We ran r2SCAN on orthorhombic Pd8La2B in Amm2 and found that its elastic constant (C44) is 32.6 GPa, its elastic constant (C55) is 31.7 GPa and its elastic constant (C66) is 63.0 GPa. When trigonal Zn2Cu2CaSr in P-3m1 is calculated with r2SCAN, the elastic constant (C11) is 83.9 GPa, the elastic constant (C12) is 50.1 GPa, the elastic constant (C13) is 35.2 GPa, the elastic constant (C33) is 50.1 GPa, the elastic constant (C44) is 18.8 GPa and the elastic constant (C14) is 0.4 GPa.